First-principles data

crystal & symmetry & case & functional & remark & result \\
\hline
monoclinic InGa4P4As & No. 8 & - & SCAN+rVV10 & doubtful: it includes the strain energy of another functional's geometry & formation energy -0.4 eV/atom \\
orthorhombic YNiCu & No. 51 & - & MACE-MPA-0 (machine-learned potential) & - & bulk modulus 85 GPa \\
cubic MnFe2Al & No. 225 & Zn_Mn defect, 1 in 8 & r²SCAN-L & not the ground state; doubtful: it includes the strain energy of another functional's geometry & substitution energy 0.0 eV \\
orthorhombic BaNb6ZnO9 & No. 24 & far pair & PBEsol & - & density of states within about 0.4 eV of the Fermi level 0.359 states/eV per atom \\
CuTi2Bi3 & P-4m2 & - & BLYP & - & density of states within about 0.4 eV of the Fermi level 0.790 states/eV per atom \\
orthorhombic Ag11CuSn3Sb & No. 25 & Cd_Ag defect (site 6 of 6), 1 in 22 & HSE06 & - & density of states within about 0.4 eV of the Fermi level 0.220 states/eV per atom \\
monoclinic SrGeSe3 & No. 12 & - & PET-MAD-S 1.6 (machine-learned potential) & - & volume 28 Å³/atom \\
cubic La3Pt3Bi4 & No. 220 & Hf_La defect, 16.7% Hf & rVV10 & - & density of states within about 0.4 eV of the Fermi level 0.728 states/eV per atom \\